Calculated properties

At the r2SCAN level, a copper interstitial adjacent to aluminum-site calcium in alpha-aluminum oxide in R-3c (ground-state structure at each charge state q) (remark: not checked against measurements) shows a trap level Et − Ev (2+/+) of 0.85 eV, a pressure coefficient of ε(+2/+1) − EV of -11 meV/GPa and a pressure coefficient of EC − ε(+2/+1) of 60 meV/GPa. According to HSE06, a silicon interstitial in ordered ZnSe0.25S0.75 in P-43m (atomically ordered alloy) (remark: a lower state may be missing; a charge may not be stable; the host's gap may be too narrow; this method missed its lab check) has a trap level Et − Ev (0/−) of 2.80 eV and a trap depth Ec − Et (0/−) of 0.23 eV. According to r²SCAN with HSE06 band edges, magnesium-site tin in ordered Mg0.5Zn0.5O in Pmc21 (atomically ordered alloy) (remark: a charge may not be stable; the host's gap may be too narrow) has a trap level Et − Ev (+/0) of 2.95 eV and a trap depth Ec − Et (+/0) of 0.91 eV. According to HSE06, interstitial Ta in Si2CN4 in Aea2 (remark: a lower state may be missing; spin-orbit coupling matters here, and is left out; less sure for a partly filled d or f shell; a charge may not be stable; the carriers may be the host's own; the host's gap may be too narrow; this method missed its lab check) has a trap level Et − Ev (4+/3+) of 0.09 eV and a trap depth Ec − Et (4+/3+) of 5.69 eV. At the r²SCAN with HSE06 band edges level, Pt on Al's site in ScAl7N8 in Cm (an ordered alloy, on the 2a site with 4 N neighbours at a mean 1.91 Å) (remark: spin-orbit coupling matters here, and is left out; less sure for a partly filled d or f shell; an unsure finite-size correction; the host's gap may be too narrow) shows a trap level Et − Ev (2−/3−) of 4.06 eV and a trap depth Ec − Et (2−/3−) of 1.28 eV. At the HISS level, aluminum-site magnesium in rhombohedral perovskite LAO (net magnetization 1 μB (q = 0), 0 μB (q = -1)) (remark: this method missed its lab check) shows a trap level Et − Ev (0/−) of 0.63 eV and a trap depth Ec − Et (0/−) of 5.53 eV. According to HSE06, hafnium-site magnesium in polar orthorhombic hafnia in Pca21 (net magnetization 0 μB (q = 0), 1 μB (q = -1)) (remark: one charge is never the lowest (negative U)) has a trap level Et − Ev (0/−) of 1.70 eV and a trap depth Ec − Et (0/−) of 4.38 eV. At the HISS level, Ni on Zr's site in monoclinic ZrO2 in P21/c (net spin 1 μB at charge -1 and 2 μB at charge -2) (remark: this method missed its lab check) shows a trap level Et − Ev (−/2−) of 1.63 eV and a trap depth Ec − Et (−/2−) of 4.51 eV. At the DD-r²SCAN level, an oxygen interstitial adjacent to yttrium-site zirconium in C-type yttria (ground-state structure at each charge state q) (remark: not checked against measurements) shows a trap level Et − Ev (+/−) of 2.45 eV, a pressure coefficient of ε(+1/-1) − EV of 1 meV/GPa and a pressure coefficient of EC − ε(+1/-1) of 28 meV/GPa. According to HSE06, Ir on Al's site in wurtzite AlN in P63mc (net spin 3 μB at charge -1 and 2 μB at charge -2) has a trap level Et − Ev (−/2−) of 4.30 eV and a trap depth Ec − Et (−/2−) of 1.30 eV. At the DD-RSH-CAM level, a nitrogen interstitial in ordered Mg0.75Cd0.25Te in P-43m (atomically ordered alloy) (remark: a lower state may be missing; spin-orbit coupling matters here, and is left out; a charge may not be stable; this method missed its lab check) shows a trap level Et − Ev (−/2−) of 2.92 eV, a trap depth Ec − Et (−/2−) of 0.44 eV, a trap level Et − Ev (2−/3−) of 2.97 eV and a trap depth Ec − Et (2−/3−) of 0.38 eV. According to HISS, nitrogen-site carbon adjacent to silicon-site boron in beta-silicon nitride (3-coordinate N site, mean N–Si bond length 1.73 Å, spin-only moments 1 μB (charge +1) and 0 μB (charge 0)) (remark: this method missed its lab check) has a trap level Et − Ev (+/0) of 1.81 eV and a trap depth Ec − Et (+/0) of 4.81 eV. According to DD-RSH-CAM, interstitial Pt in cubic SrTiO3 in Pm-3m (remark: a lower state may be missing; spin-orbit coupling matters here, and is left out; less sure for a partly filled d or f shell; a charge may not be stable; this method missed its lab check) has a trap level Et − Ev (4+/3+) of 0.68 eV, a trap depth Ec − Et (4+/3+) of 3.59 eV, a trap level Et − Ev (3+/2+) of 0.89 eV and a trap depth Ec − Et (3+/2+) of 3.38 eV. At the G0W0@r²SCAN + r²SCAN relaxation energies level, a platinum interstitial in ZnSe (zinc(II) selenide) (remark: a lower state may be missing; spin-orbit coupling matters here, and is left out; less sure for a partly filled d or f shell; the host's gap may be too narrow; not converged with the cell's size; not checked against measurements) shows a trap level Et − Ev (+/0) of 0.80 eV. According to DD-r²SCAN, germanium-site cadmium in rutile germania in P42/mnm (ground-state structure at each charge state q) (remark: not checked against measurements) has a trap level Et − Ev (−/2−) of 2.01 eV, a pressure coefficient of ε(-1/-2) − EV of 15 meV/GPa and a pressure coefficient of EC − ε(-1/-2) of 37 meV/GPa. According to HSE06, silicon-site vanadium in β-silicon carbide (net magnetization 0 μB (q = +1), 1 μB (q = 0)) has a trap level Et − Ev (+/0) of 1.16 eV and a trap depth Ec − Et (+/0) of 1.06 eV.